According to HSE06, In<sub>4</sub>Ni<sub>2</sub>Sc<sub>3</sub> (P-6) has a density of states within about 0.4 eV of the Fermi level of 0.280 states/eV per atom.
At the r²SCAN+rVV10 level, a sodium atom occupying a platinum lattice site (Na<sub>Pt</sub>) in 1T-platinum(IV) selenide (1 in every 18 substituted) shows a density of states within about 0.4 eV of the Fermi level of 0.220 states/eV per atom.
According to PBEsol, a nitrogen atom occupying an oxygen lattice site (N<sub>O</sub>) (site 3 of 4) in MoTiV<sub>2</sub>O<sub>8</sub> (Cmm2) (1 in every 16 substituted) (remark: doubtful: the cell isn't fully relaxed) has a density of states within about 0.4 eV of the Fermi level of 0.481 states/eV per atom, a spin polarisation near the Fermi level of 30.66 %, a net spin moment of the cell of 5.511 μB and a largest spin moment on one atom of 0.954 μB.
According to PBEsol, TiNb3Co4Si4 (Pm) has a density of states within about 0.4 eV of the Fermi level of 0.595 states/eV per atom and an energy of mixing from NbCoSi and TiCoSi in the R-3m structure of -4.495 meV/atom.
At the PBEsol level, a titanium atom occupying a zirconium lattice site (Ti<sub>Zr</sub>) in Cu<sub>4</sub>ZrMg<sub>3</sub> (R-3m) (1 in every 4 substituted) shows a density of states within about 0.4 eV of the Fermi level of 0.458 states/eV per atom.
According to r²SCAN+rVV10, Ge substituting for Si (next to 1 Ni, 1 Si and 7 Zr) in Zr3NiSi3 (C2/m) (16.7% Ge) has a density of states within about 0.4 eV of the Fermi level of 0.467 states/eV per atom.
At the LDA level, ScY<sub>2</sub>La<sub>3</sub>Te<sub>6</sub> (C2/m) shows a density of states within about 0.4 eV of the Fermi level of 0.634 states/eV per atom.
At the HSE06+D3(BJ) level, NbZrSe<sub>2</sub>Te<sub>2</sub> (P2/m) shows a density of states within about 0.4 eV of the Fermi level of 0.419 states/eV per atom.